First-principles data

Compound, Space group, System, Method, Remark, Result
gaseous La(NH2)3, -, name: triamidolanthanum, binary-encounter-Bethe (BEB) theory on Hartree-Fock orbitals with an ωB97M-V threshold, not checked against measurements; Hartree-Fock's electronic state may differ from DFT's, peak total electron-impact ionisation cross-section 13.8 Å²; electron kinetic energy at the ionisation cross-section peak (E_peak) 74 eV
Mo(NH2)F2/β-Mo2N(001) (mixed Mo/N termination), -, -, r2SCAN+rVV10//rev-vdW-DF2, the same calculation in rev-vdW-DF2 missed its lab check, "E_form using solid Mo and HF, NH3 and H2 gases as references -3.56 eV"
monoclinic ZrO2, -, "nearest-neighbor O_i–Si_Zr pair, charge 0, atom: O with 1 O at 1.46 Å, 1 Si at 1.75 Å and 1 Zr at 2.44 Å, part of the defect", PBEsol ΔSCF on r2SCAN geometries, such values missed their lab check, O 1s BE shift referenced to the mean over O sites in the pristine host 2.06 eV
the reaction Ru(cod)(CO)3* → Ru(cod)(CO)2* + CO* on Ru(0001), -, "cod: 1,5-cyclooctadiene", optB88-vdW//rev-vdW-DF2, the same calculation in rev-vdW-DF2 missed its lab check; the saddle is mainly another motion than the bond's breaking; the top lies below the separated reactants or products, transition-state energy referenced to the vapor-phase reactant -3.96 eV
"structurally rearranged, initially clean (001) face of monoclinic HfO2 that has adsorbed 17.1 HF molecules per square nanometer", -, 1.05 nm² surface cell, r2SCAN+rVV10, "a rebuilt layer, which a real surface needn't reach", valence band maximum of the slab's upper half relative to vacuum -7.13 eV; local LUMO energy in the slab's upper half (vacuum level as zero) -2.08 eV
interstitial H at the coincidence interface of tetragonal MoSi2(110) with TiN(001), -, "area per solute 1.06 nm², supercell with 6:12 surface cells, rotation angle 1.7°, in-plane strains in TiN of 2.7% and -3.8%", DFT (PBEsol), "the same calculation in r2SCAN missed its lab check; an idealized interface, with no sites tried inside the TiN", "Rice-Wang ΔW_sep per solute, solute retained on the cleaved TiN surface (< 0 embrittling) 0.40 eV"
β-Ga2O3, C2/m, "interstitial O next to interstitial O, charge +2, on the O site with 3 Ga at 1.84 to 1.94 Å, atom: Ga with 4 O at 1.79 to 2.08 Å, 2.6 Å from the defect", r2SCAN ΔSCF, "such values missed their lab check, which had only other elements", "Ga 2p binding energy shift with respect to the corresponding site in the pristine bulk 1.39 eV; Ga 2p BE shift referenced to the mean over Ga sites in the pristine host 1.43 eV; initial-state term of ΔE_B(Ga 2p) (defective minus perfect crystal, same site) 1.44 eV; ΔE_B(Ga 2p) due to final-state effects (vs. the same site in the pristine host) -0.05 eV"
"a-HfO2/a-SiO2 MIM structure (TiN(001) electrodes, added O dose of 1.7 × 10¹⁴ atoms/cm²)", -, O atom (bonded to 3 Hf at 2.07 to 2.19 Å; 4.3 Å into the amorphous HfO2 from the electrode's outer plane) in a stack, r2SCAN ΔSCF, atoms' shifts narrowly missed their lab check; one small model of the interface; the oxide's binding energies are probably too high, "O 1s BE (vs. E_F, calibrated to one measured line) 531.43 eV"
4L-MoSe2 (AbA CaC AbA BcB), -, "site order: bottom to top, uppercase = anion", r2SCAN+rVV10, not checked against measurements, "layer-resolved CBM weight (layer 1, numbered bottom to top) 16 %; layer-resolved CBM weight (layer 2, numbered bottom to top) 46 %; layer-resolved CBM weight (layer 3, numbered bottom to top) 30 %; layer-resolved CBM weight (layer 4, numbered bottom to top) 8 %"
SiO2 on a Si(110) substrate, -, "Si dangling bond (backed by three Si, a centre of the Pb family) near the interface, 0.9 Å into the Si from interface 1, total charge 0, reaction: Si• + HCl → Si-Cl + H", r2SCAN+rVV10, "one path at one site in one model; the released atom ends up bonded, not free; not checked against measurements", E_a (forward) 0.17 eV; backward barrier 1.17 eV; energy change of the reaction (products minus reactants) -1.00 eV
*CCN → *C2 + *N on theta-CuAl2(001) (Al-terminated), -, -, r2SCAN+rVV10//rev-vdW-DF2, the same calculation in rev-vdW-DF2 missed its lab check, activation energy (E_a) relative to the adsorbed reactant state 1.83 eV
Co/Si-terminated CoSi(100) with one Si atom 3.0 Å below the surface replaced by F, -, relaxed F position: off-site, rev-vdW-DF2, this method missed its lab check on pure metals, "E_seg (vs. equivalent site 4.4 Å deep, negative when this site is preferred) -0.31 eV"